Compound & Space group & Case & Theory & Remark & Result \\
\hline
amorphous SiO$_2$ surface bearing 4.1 OH groups per nm² & - & reaction OH* + EtSH → SEt* + H2O (EtSH = ethanethiol), 1.45 nm² supercell, gas pressure 10 Pa & transition-state theory on rev-vdW-DF2//r2SCAN+rVV10 & this method missed its lab check on sticking probabilities; one patch of a glass that a learned potential made; the slab has a lower form & E$_a$(from adsorbed state, 250 °C) in the Arrhenius rate law 1.76 eV; log k (base 10, k in s⁻¹) for the surface reaction from the adsorbed state at 250 °C -5.5; common logarithm of the rate coefficient for the reverse process (per second) at 250 °C 7.3; log10 of the reaction probability at 250 °C -15.1 \\
gaseous GeMe & - & name: methylgermanium & CCSD(T)//ωB97X-D3(BJ) & not checked against measurements & vertical ionization energy 7.08 eV; adiabatic ionisation potential (AIP) 7.01 eV; vertical electron affinity 0.77 eV; electron affinity E(optimized neutral) − E(optimized anion) 0.83 eV; vertical photodetachment energy of the anion 0.88 eV \\
gaseous WCp(CO)2(NO) & - & - & PBE0-D3(BJ) & - & dipole moment μ 4.54 D; ε$_{HOMO}$ -6.31 eV; calculated HOMO-LUMO separation 4.51 eV; ZPVE 289.1 kJ/mol; S°(298 K) 445 J/(mol K); strongest infrared absorption peak, harmonic wavenumber 1822 1/cm \\
Sc:Hf$_{0.5}$Zr$_{0.5}$O$_2$ in the antipolar Pbca phase, 6.25 cation% Sc, with compensating V_O on 1.56% of O sites & - & in-plane lattice fixed to the polar phase's (001) plane at +1% biaxial strain, most stable orientation of this phase, one Hf$_{15}$Zr$_{15}$Sc$_2$O$_{63}$ special quasirandom structure & DFT (PBEsol) & not checked against measurements & smallest of the three pseudocubic lattice parameters 4.975 Å; median of the three pseudocubic lattice parameters 5.084 Å; largest of the three pseudocubic cell lengths 5.285 Å \\
transition state 2 of the aqueous SiF$_3$-NHSiH$_3$ + H$_2$SO$_4$ reaction (Si-N cleavage, silicon nitride cluster model) & - & 3 further explicit waters, etchant at 1 mol/L, its parts already together, associative path; at this point: H transfer & ωB97M-V/SMD//B3LYP-D4 & - & Wiberg index of the scissile Si–N bond to the leaving group 0.65; IAO charge on the central Si atom 2.00 e; IAO partial charge of the leaving nitrogen atom -1.10 e \\
V_O containing one H in amorphous In_3Ga_2Zn_1O_x & - & -1 charge state, H–Ga and H–Zn bond lengths 1.62 and 1.66 Å, shortest H···O distance 2.45 Å & DFT (r2SCAN) & a learned potential made the glass; this method's wavenumbers just missed their lab check & highest H vibrational frequency in the harmonic approximation 1947 1/cm; Bader charge of H -0.48 e \\
interstitial F in amorphous InGaZnO4 of low density (5.53 g/cm³) & - & at a site where it rests at charge -1 as a fluoride ion, with F bonded to Zn at 1.98 Å, In at 2.09 Å, Fermi level at the conduction band minimum, against ½F2 & HISS & a learned potential made the glass; not checked against measurements; one site in one model & E$_{form}$, charge state -1 -4.44 eV \\
gas-phase reaction PMe2(OH) → PMe2 + OH & - & - & ωB97M(2)//PBE0-D3(BJ) & not checked against measurements & bond dissociation enthalpy (BDE) at 298 K 409.3 kJ/mol \\
YCu$_2$Si$_2$ & I4/mmm & r2SCAN-optimized geometry & PBEsol + Boltzmann transport with a constant relaxation time & the same calculation in r2SCAN missed its lab check on Hall coefficients for a constant mean free path & ordinary Hall effect (OHE) coefficient in a weak a-axis magnetic field at 295 K (negative for electrons) 2.13 ×10⁻¹⁰ m³/C; low-field ordinary R$_H$ (295 K, H ∥ c) 1.25 ×10⁻¹⁰ m³/C; ordinary Hall effect (OHE) coefficient averaged over orientations at 295 K (weak field, negative for electrons) 1.84 ×10⁻¹⁰ m³/C \\
reaction Ti(CH3CH(CH3)O)2(NH)* → Ti(CH3CH(CH3)O)2* + NH* on N/Ti-terminated TiN(100) & - & - & RPBE//rev-vdW-DF2 & this method puts whole depositions too far uphill & reaction energy with each species adsorbed separately 1.61 eV \\
SiI$_3$(ads) → SiI$_2$(ads) + I(ads) on Ni-terminated δ-Ni$_2$Si(100) (axes b < a < c) & - & - & harmonic transition-state theory on r2SCAN+rVV10//rev-vdW-DF2 & the same calculation in rev-vdW-DF2 missed its lab check on barriers; no saddle was found on the path & lg(k$_{fwd}$/s⁻¹) at 200 °C 13.0; lg(k$_{fwd}$/s⁻¹) at 300 °C 13.0; lg(k$_{fwd}$/s⁻¹) at 400 °C 13.1 \\
gaseous bis(benzene)molybdenum (Mo(C6H6)2) & - & C atom (bonded to H, 2 C and Mo; one of 12 alike), isolated molecule & r2SCAN on r2SCAN+rVV10 geometries & - & Bader atomic charge q(C) in the electronic ground state -0.17 e; Bader charge of C with the core hole (hole charge included) -1.26 e \\
Ru(0001)-(2×2) with 0.25 ML of O in hcp sites & - & O atom (bonded to C, and to Ru of the surface; one of 3 alike) of intact adsorbed tricarbonyl(2,3-dimethylbutadiene)ruthenium, adsorption density 0.99 nm⁻² & r2SCAN ΔSCF on r2SCAN+rVV10 geometries & not checked against measurements; at best metastable, as a reacted form is lower & O 1s binding energy shift vs. C-bonded O in gaseous Ru(dmbd)(CO)$_3$ after adding the work function of the surface without the adsorbate -2.85 eV; initial-state part of the O 1s shift (relative to O bonded to C in gaseous Ru(dmbd)(CO)3, after adding the adsorbate-free surface's work function) 0.10 eV; final-state (screening) part of the O 1s shift (relative to O bonded to C in gaseous Ru(dmbd)(CO)3, after adding the adsorbate-free surface's work function) -2.95 eV \\
aqueous cleavage of the Sn-O bond of Sn(OH)3-OIn(OH)2(H2O) (a cluster model of an oxide of In, Ga, Zn or Sn, such as IGZO or ITO) by HCl & - & route starting with metal binding of the new group, in 1 M pre-associated etchant with 3 extra explicit solvent waters & PBE0-D3(BJ)/SMD//B3LYP-D4 & this method missed its lab check; the metal has fewer neighbors than in many solids, so may react far more easily than its film; the metal may hold too few waters; ωB97M-V's barriers on metals are below measured ones; forms with a further bridge, which can be much lower, were left out & ΔG‡ at 25 °C (maximum rise in G from the reactants or any prior minimum) 56.6 kJ/mol; log₁₀(k$_{TST}$/s⁻¹) per bond (25 °C, [preassociated etchant] = 1 M) 2.9 \\
an extra Rh atom in amorphous Ru46W28N26 & - & relaxed from the largest voids, mean over sites & RPBE on r2SCAN geometries & the same calculation in r2SCAN missed its lab check; a learned potential made the glass; the glass settled further at some sites; single hops understate the barrier to diffusion & lowest single-hop migration barrier 1.19 eV; E$_{sol}$ at the TS of the minimum-barrier hop (vs. bulk Rh) 1.81 eV \\
wurtzite GaN & P63mc & Sn on Ga's site next to interstitial H, charge 0, Cs symmetry, local vibrational mode: the 3rd highest of 3 & DFT (r2SCAN) & - & fractional contribution of the defect's hydrogen atom to the kinetic energy of the mode 0.93; tilt of the defect H atom's oscillation direction away from the c-axis 16 deg \\